Computed values

crystal	symmetry	functional	result
HT-PdSbYb	-	r2SCAN	elastic constant (C11) 119 GPa; elastic constant (C12) 45.1 GPa; elastic constant (C13) 53.5 GPa; elastic constant (C22) 156 GPa; elastic constant (C23) 89.6 GPa; elastic constant (C33) 150 GPa
tetragonal B2BaSe4	I4/m	r2SCAN	elastic constant (C11) 48.0 GPa; elastic constant (C12) 21.5 GPa; elastic constant (C13) 3.0 GPa; elastic constant (C33) 94.9 GPa; elastic constant (C44) 1.2 GPa; elastic constant (C66) 18.0 GPa